First-principles data

crystal	symmetry	functional	result
F7SnTl	#14	r2SCAN	elastic constant (C46) -15.2 GPa
Ba3Ni2Zn4	#12	r2SCAN	elastic constant (C46) -1.5 GPa
MgNi2Zn	#225	r2SCAN	nearest neighbours (Mg–Ni) 2.53 Å; nearest neighbours (Ni–Zn) 2.53 Å
LaRuPdGe2	I-4m2	r2SCAN	interband ε2 (0.5 eV) 37; interband ε2 (0.75 eV) 28; interband ε2 (1 eV) 28; interband ε2 (1.25 eV) 20; interband ε2 (1.5 eV) 18; interband ε2 (2 eV) 16
LaMgSb2	#129	r2SCAN+rVV10	resistivity times mean free path along worst axis 42.6 ×10⁻¹⁶ Ω m²; spin polarisation of current -1 %
La2Al3Si2	C2/m	r2SCAN	field gradient Vzz (La) 4.36 ×10²¹ V/m²; field gradient's asymmetry (La) 0.40; quadrupole coupling size (La) 21.7 MHz; highest NQR line (La) 4.57 MHz; field gradient Vzz (Si) 2.54 ×10²¹ V/m²; field gradient's asymmetry (Si) 0.66
AuBa2Ga	#160	r2SCAN+rVV10	absorption of a small sphere in water (400 to 700 nm) 43 μm²/μm³; absorption of a small sphere in water (700 to 1350 nm) 7.2 μm²/μm³
CCoGaMn2	#123	r2SCAN	magnetisation 1.47 T; spin polarisation at Fermi level -27 %